Simulation summary

- BiInO3 (R3c): HSE06 calculated band gap 4.4 eV